First-principles data

RPBE run on H diffusion along the coincidence interface of Mo(110) with Ti(0001), matched at 15:14 surface cells, rotated by 0.4°, Ti strained by 1.4% and -0.6% (remark: the same calculation in r2SCAN missed its lab check; an idealized interface; the defect probably lies lower away from the interface; a lower structure of the clean boundary exists) finished: excess energy of H on an interstitial site over the most favorable H configuration there = 0.00 eV